Calculated properties

Calculations on CaPaAsO2 [I4mm] with r²SCAN yield a volume of 17.6 Å³/atom.
Calculations on Sr3AlN3 [P63/m] with r²SCAN yield a volume of 19.2 Å³/atom.
Calculations on KAuZrS3 [P2_1/m] with r²SCAN yield a volume of 23.9 Å³/atom.
With r2SCAN+rVV10, we obtain for C9H8N2O7S [P-1] a volume of 9.3 Å³/atom.
With r²SCAN, we obtain for SrCrMnP2 [I-4m2] a volume of 19.3 Å³/atom.
With r²SCAN, we obtain for Sc3ZrP3 [P2_13] a volume of 17.8 Å³/atom.
With r2SCAN+rVV10, we obtain for SrGeF4 [P4/nmm] a volume of 14.1 Å³/atom.
Calculations on Ga27As26N [F-43m] with r²SCAN yield a volume of 22.2 Å³/atom.